Calculated properties

According to EAM (force field), AgPb3 in I4/mmm (-0.75% biaxial strain in the (100) plane) has an energy relative to the unstrained structure of 0.206 meV/atom and an average in-plane stress (tensile positive) of -0.172 GPa.